First-principles data

With HSE, we obtain for hexagonal CsKPdGe2 [P-6m2, #187] a crystal density of 3.232 g/cc, an average nearest-neighbor distance of 2.776 Å, a unit-cell edge length a of 6.023 Å, a c-axis length of 6.927 Å and an average distance from the Ge site to the atoms in its nearest-neighbour shell of 2.196 Å. With r²SCAN, we obtain for hexagonal VIrRh [P6_3/mmc, #194] an atomic volume of 13.7 Å³/atom. Calculations on orthorhombic PdSb2 [Pnnm, #58] with PET-MAD-S 1.6 (machine-learned potential) yield a formation enthalpy of -0.33 eV/atom. Calculations on tetragonal K2OsO2Br4 [I4/mmm, #139] with r²SCAN yield an atomic volume of 27.3 Å³/atom.